Calculated properties

Task: estimate the r2SCAN+rVV10 result for CoGa<sub>3</sub>(111) (P4<sub>2</sub>/mnm)/BN(111)B (F-43m).
Answer: minimum atom–atom distance between film and substrate 1.93 Å and interface dipole (ID) -0.487 eV

Task: estimate the r2SCAN+rVV10 result for VH<sub>2</sub>(111) (Fm-3m)/Cu<sub>2</sub>HgSiTe<sub>4</sub>(001) (I-42m).
Answer: minimum atom–atom distance between film and substrate 1.65 Å and interface dipole (ID) 0.218 eV

Task: estimate the r2SCAN+rVV10 result for Sb(0001) (R-3m)/Rb<sub>2</sub>P<sub>3</sub>(111) (Fmmm).
Answer: minimum atom–atom distance between film and substrate 3.44 Å and interface dipole (ID) 1.52 eV

Q: What does r2SCAN+rVV10 give for PtSe<sub>2</sub>(0001) (P-3m1)/Ba<sub>2</sub>ZnO<sub>3</sub>(001) (C2/c)?
A: The minimum atom–atom distance between film and substrate is 2.27 Å and the interface dipole (ID) is 1.34 eV.

Q: What does r2SCAN+rVV10 give for P41212 Ti5Si4(100) on Fm-3m K2PtCl6(111)?
A: The minimum atom–atom distance between film and substrate is 2.36 Å and the interface dipole (ID) is -0.827 eV.

Task: estimate the r2SCAN+rVV10 result for P63mc MoN(10-10) on F-43m CdS(100).
Answer: minimum atom–atom distance between film and substrate 2.28 Å and interface dipole (ID) -2.12 eV

Task: estimate the r2SCAN+rVV10 result for Cmcm TaB(010) on P-3m1 Ge2Sb2Te5(0001).
Answer: minimum atom–atom distance between film and substrate 2.76 Å and interface dipole (ID) 0.134 eV

Q: What does r2SCAN+rVV10 give for RuB<sub>2</sub>(110) (Pmmn)/IrP<sub>3</sub>(110) (Im-3)?
A: The minimum atom–atom distance between film and substrate is 1.98 Å and the interface dipole (ID) is 0.775 eV.

Task: estimate the r2SCAN+rVV10 result for Pd(111) (Fm-3m)/WS<sub>2</sub>(0001) (P6<sub>3</sub>/mmc).
Answer: minimum atom–atom distance between film and substrate 2.41 Å and interface dipole (ID) 0.457 eV

Q: What does r2SCAN+rVV10 give for HfTe<sub>3</sub>(10-1) (P2<sub>1</sub>/m)/BN(110) (F-43m)?
A: The minimum atom–atom distance between film and substrate is 3.05 Å and the interface dipole (ID) is 0.0442 eV.

Task: estimate the r2SCAN+rVV10 result for TaO<sub>2</sub>(100) (P4<sub>2</sub>/mnm)/GaN(110) (F-43m).
Answer: minimum atom–atom distance between film and substrate 1.88 Å and interface dipole (ID) 1.04 eV

Task: estimate the r2SCAN+rVV10 result for NiAl(110) (Pm-3m)/Cu<sub>3</sub>PSe<sub>4</sub>(010) (Pmn2<sub>1</sub>).
Answer: minimum atom–atom distance between film and substrate 2.36 Å and interface dipole (ID) 0.119 eV